Simulation summary

WAl12 in Im-3, no. 204, (001) surface, film thickness 3.8 Å
functional: DFT (PBEsol)
average distance from each atom to its closest neighbor: 2.671 angstrom
slab thickness between the outermost nuclei: 2.716 angstrom
closest atom–atom distance: 2.661 angstrom